- TaNb2N3 (space group P-6m2), neutral Nb antisite on the Ta site, 24-atom cell, from the pure elements: PET-MAD-S 1.6 (machine-learned potential) E_form 0.0 eV
- ZrTi3O8 (space group Pm), neutral missing Ti atom (site 2 of 3), 24-atom cell, from the pure elements: DFT-PBEsol E_form 13.9 eV